Compound  Case  Functional  Minimum S-Ru distance [angstrom]  Minimum S-Al distance [angstrom]  Normal expansion relative to the clean grain boundary [angstrom]
S_Ru at the Σ5(210)[001] STGB in RuAl (CsCl structure)  number of solute atoms per unit GB area = 2.51 nm⁻²  r2SCAN  2.30  2.40  -0.07